| formula | symmetry | method | remark | highest-frequency Γ mode without LO–TO splitting [1/cm] |
|---|---|---|---|---|
| orthorhombic MnFe2Co | Imm2 | PET-OMat-S (machine-learned potential) | without LO-TO splitting | 306 |
| rhombohedral Pb4SnS2Te3 | R-3m | MACE-MPA-0 (machine-learned potential) | without LO-TO splitting | 205 |
| orthorhombic TiTaC | Imma | PET-OMAD-S (machine-learned potential) | without LO-TO splitting | 740 |
| tetragonal Ga5P2As2Sb | I-4m2 | PET-OMat-S (machine-learned potential) | without LO-TO splitting | 335 |
| Pt2GeSi | P21/m | PET-MAD-S 1.6 (machine-learned potential) | without LO-TO splitting | 360 |
| orthorhombic HfNb2CN2 | Immm | PET-OMat-S (machine-learned potential) | without LO-TO splitting | 668 |
| rhombohedral SbVC2 | R3m | PBE+D3(BJ) | without LO-TO splitting | 710 |
| trigonal MgCdZn2S4 | P3m1 | GGA-PBE | without LO-TO splitting | 367 |